Calculated properties

Calculations on C2H2 adsorbed on the amorphous HfO2 surface carrying 6.7 OH per square nanometre (adsorbed without dissociation, 0.84/nm²) with r2SCAN+rVV10 (remark: one small patch, and a learned potential made the glass) yield an E_def(surface) of 0.06 eV, a deformation energy of the adsorbate of 0.00 eV, an interaction energy between the distorted adsorbate and distorted surface of -0.64 eV, a nonlocal correlation contribution to the adsorption energy (dispersion) of -0.22 eV, a zero-point energy change upon adsorption (ΔZPE) of 0.04 eV and an ω_max of the adsorbate (harmonic) of 3469 cm-1.